cubic Al$_2$Ir [Fm$\bar{3}$m, cubic] by DFT-LDA → volume 16 Å³/atom
MoS$_3$SeW, 2D sheet, in-plane uniaxial ε = -1.6%, ⊥ shortest lattice translation by r²SCAN → lattice constant a 3.231 Å, lattice constant b 5.478 Å, mean distance to the nearest neighbour 2.414 Å, height between the outermost atoms 3.277 Å, shortest distance from Mo to its first shell of neighbours 2.403 Å, longest distance from Mo to its first shell of neighbours 2.521 Å
Bi3SbTe6, sheet by GGA-PBEsol → electron affinity 4.4 eV
orthorhombic Ge$_2$N$_4$Si [Imma, orthorhombic], (001) biaxial strain, ε$_∥$ = -3%, ε$_⊥$ = 0 by HSE06@PBE → computed smallest direct gap 3.741 eV